DFT (r2SCAN) gives the nearest metal to an H on metal at an O vacancy holding one H (charge +1) in amorphous InGaZnO_x (In/Ga/Zn molar ratio 1/4/1) (remark: such values missed their lab check; a learned potential made the glass) a mean abs(C_Q) of ⁷¹Ga for 21 sites with Ga as that atom of 21.2 MHz, a lowest gallium-71 quadrupolar coupling magnitude C_Q across 21 sites where the atom is gallium of 11.3 MHz, an upper end of the range of unsigned ⁷¹Ga quadrupole couplings C_Q at 21 such gallium sites of 28.4 MHz, a standard deviation (1σ) of the magnitude of the ⁷¹Ga quadrupolar coupling constant C_Q over 21 sites where that atom is Ga of 4.9 MHz, a ⁷¹Ga mean absolute C_Q over 14 sites bonded to 3 O and 1 H of 22.5 MHz and a ⁷¹Ga mean absolute C_Q over 7 sites bonded to 4 O and 1 H of 18.7 MHz.

DFT (r2SCAN) gives the nearest metal to an H on metal at interstitial H (charge -1) in amorphous InGaZnO_x (In/Ga/Zn molar ratio 1/3/2) (remark: such values missed their lab check; a learned potential made the glass; some sites include a lasting rearrangement of the glass; most sites probably have a lower form) a mean abs(C_Q) of ⁷¹Ga for 12 sites with Ga as that atom of 20.1 MHz, a lowest gallium-71 quadrupolar coupling magnitude C_Q across 12 sites where the atom is gallium of 7.0 MHz, an upper end of the range of unsigned ⁷¹Ga quadrupole couplings C_Q at 12 such gallium sites of 40.0 MHz, a standard deviation (1σ) of the magnitude of the ⁷¹Ga quadrupolar coupling constant C_Q over 12 sites where that atom is Ga of 7.9 MHz, a ⁷¹Ga mean absolute C_Q over 5 sites bonded to 3 O and 1 H of 20.6 MHz and a ⁷¹Ga mean absolute C_Q over 6 sites bonded to 4 O and 1 H of 20.3 MHz.

HSE06 on r2SCAN geometries gives the nearest metal to an H on metal at an O vacancy holding one H (charge +1) in amorphous InGaZnO_x (In/Ga/Zn molar ratio 2/3/1) (remark: such values missed their lab check; a learned potential made the glass; some sites include a lasting rearrangement of the glass) a mean abs(C_Q) of ⁷¹Ga for 20 sites with Ga as that atom of 19.5 MHz, a lowest gallium-71 quadrupolar coupling magnitude C_Q across 20 sites where the atom is gallium of 3.1 MHz, an upper end of the range of unsigned ⁷¹Ga quadrupole couplings C_Q at 20 such gallium sites of 31.2 MHz, a standard deviation (1σ) of the magnitude of the ⁷¹Ga quadrupolar coupling constant C_Q over 20 sites where that atom is Ga of 7.7 MHz, a ⁷¹Ga mean absolute C_Q over 13 sites bonded to 3 O and 1 H of 17.1 MHz and a ⁷¹Ga mean absolute C_Q over 7 sites bonded to 4 O and 1 H of 24.1 MHz.

HSE06 on r2SCAN geometries predicts that a metal with a share of the trapped electrons at an O vacancy holding one H (charge -1; with two electrons trapped on metals) in amorphous InGaZnO4 of low density (5.24 g/cm³) (remark: such values missed their lab check; a learned potential made the glass; some sites may ionize in a larger cell; most sites are probably less stable than at charge +1) has a mean abs(C_Q) of ⁷¹Ga for 11 sites with Ga as that atom of 21.7 MHz, a lowest gallium-71 quadrupolar coupling magnitude C_Q across 11 sites where the atom is gallium of 8.6 MHz, an upper end of the range of unsigned ⁷¹Ga quadrupole couplings C_Q at 11 such gallium sites of 34.9 MHz and a standard deviation (1σ) of the magnitude of the ⁷¹Ga quadrupolar coupling constant C_Q over 11 sites where that atom is Ga of 8.5 MHz.

LAK on r2SCAN geometries gives the nearest metal to an H on metal at interstitial H (charge -1) in In-Ga-O in the amorphous phase (In:Ga at. ratio 1:5) (remark: such values missed their lab check; a learned potential made the glass; some sites include a lasting rearrangement of the glass; most sites probably have a lower form) a mean abs(C_Q) of ⁷¹Ga for 29 sites with Ga as that atom of 22.9 MHz, a lowest gallium-71 quadrupolar coupling magnitude C_Q across 29 sites where the atom is gallium of 6.3 MHz, an upper end of the range of unsigned ⁷¹Ga quadrupole couplings C_Q at 29 such gallium sites of 36.2 MHz, a standard deviation (1σ) of the magnitude of the ⁷¹Ga quadrupolar coupling constant C_Q over 29 sites where that atom is Ga of 9.8 MHz, a ⁷¹Ga mean absolute C_Q over 14 sites bonded to 3 O and 1 H of 25.6 MHz and a ⁷¹Ga mean absolute C_Q over 11 sites bonded to 4 O and 1 H of 21.9 MHz.

DFT (r2SCAN) predicts that the nearest metal to an H on metal at an O vacancy holding one H (charge -1; with two electrons trapped on metals) in In-Ga-O in the amorphous phase (In:Ga at. ratio 1:1) (remark: such values missed their lab check; a learned potential made the glass; some sites may ionize in a larger cell; some sites aren't minima in HSE06; some sites include a lasting rearrangement of the glass; most sites are probably less stable than at charge +1) has a mean abs(C_Q) of ⁷¹Ga for 18 sites with Ga as that atom of 19.9 MHz, a lowest gallium-71 quadrupolar coupling magnitude C_Q across 18 sites where the atom is gallium of 8.5 MHz, an upper end of the range of unsigned ⁷¹Ga quadrupole couplings C_Q at 18 such gallium sites of 33.8 MHz, a standard deviation (1σ) of the magnitude of the ⁷¹Ga quadrupolar coupling constant C_Q over 18 sites where that atom is Ga of 7.9 MHz, a ⁷¹Ga mean absolute C_Q over 14 sites bonded to 3 O and 1 H of 20.7 MHz and a ⁷¹Ga mean absolute C_Q over 4 sites bonded to 4 O and 1 H of 17.0 MHz.

HSE06 on r2SCAN geometries gives a metal with a share of the trapped electrons at an O vacancy holding one H (charge -1; with two electrons trapped on metals) in amorphous InGaZnO_x (In/Ga/Zn molar ratio 5/1/6) (remark: such values missed their lab check; a learned potential made the glass; most sites may ionize in a larger cell; most sites are probably less stable than at charge +1) an upper end of the range of unsigned ⁷¹Ga quadrupole couplings C_Q at 5 such gallium sites of 51.0 MHz and a standard deviation (1σ) of the magnitude of the ⁷¹Ga quadrupolar coupling constant C_Q over 5 sites where that atom is Ga of 14.3 MHz.